DFT results

Formula & System & Functional & Remark & Result \\
\hline
reaction CH3Cl* → CH3* + Cl* on Si-terminated ZrSi2(021) (axes c < a < b) & - & harmonic transition-state theory on RPBE//rev-vdW-DF2 & - & log10 k$_{fwd}$ (s⁻¹) at 200 °C 9.6; log10 k$_{fwd}$ (s⁻¹) at 300 °C 10.3; log10 k$_{fwd}$ (s⁻¹) at 400 °C 10.9; 300 °C reverse rate constant per site at unit coverages, log10(k/s⁻¹) -8.4; log10 of the reaction probability per gas-surface collision at 300 °C -6.3 \\
free-standing defect-free graphene with one Ni adatom, at 2% biaxial tensile strain & at its adsorption site & r²SCAN+rVV10 & this method missed its lab check & atom–sheet distance, measured from the sheet's mid-plane 1.48 Å \\